Ni3Mn3Ga2 (space group Pmmm) by MACE-MPA-0 (machine-learned potential) (remark: not the ground state; doubtful: it relaxed to a cell whose proportions differ from the given one's by over 8%) => lowest optical phonon frequency at Γ (imaginary shown as negative) 117.7 cm⁻¹
vacancy-ordered double perovskite Rb2SeBr6, at 2 GPa by HSE06 => calculated energy band gap 2.34 eV
YbPdAs (space group P-62m), at 2 GPa by HSE06 (remark: doubtful: the pseudopotential, basis or grid may have caused an error) => near-Fermi-level density of states (DOS, window half-width ≈ 0.2 eV) 0.349 states/eV per atom
Ba2CaNbSe6 (space group C2/m) by HSE06 (remark: doubtful: it includes the strain energy of another functional's geometry) => ΔE_f -1.50 eV/atom
V6CrGe (space group Pm-3), -1.2% uniaxial strain along [001] by r2SCAN => near-Fermi-level density of states (DOS, window half-width ≈ 0.2 eV) 0.783 states/eV per atom, E(ε) − E(0) 1.757 meV atom⁻¹, uniaxial stress σ (positive in tension) -3.441 GPa
B3N2As (space group R32) by r²SCAN+rVV10 => bulk modulus B 57 GPa
CoPt3GeSi3 (space group Pm), -2.4% biaxial strain in the (010) plane, other dimensions held by PBEsol => near-Fermi-level density of states (DOS, window half-width ≈ 0.2 eV) 0.250 states/eV per atom, E(ε) − E(0) 23.64 meV atom⁻¹, mean in-plane stress (negative in compression) -11.62 GPa
YHfPt2 (space group P4/mmm) by SCAN+rVV10 => ΔE_f -1.35 eV/atom
La4PdO7 (space group C2/m), -4.5% uniaxial strain along [100] by r²SCAN0 => calculated direct gap E_g,dir 3.336 eV
AgAu2CuIn2 (space group P3m1) by HSE06 (remark: doubtful: it includes the strain energy of another functional's geometry) => ΔE_f -0.06 eV/atom
La2CF2 (space group R-3m) by rev-vdW-DF2 => ΔE_f -2.34 eV/atom
WNi3 (space group Pm-3n) by PBEsol => Poisson's ratio (Voigt–Reuss–Hill average) 0.404, longitudinal wave speed c_L in a polycrystal 5.192 km s⁻¹, polycrystalline transverse sound velocity 2.088 km s⁻¹, Debye temperature (elastic) 310.3 K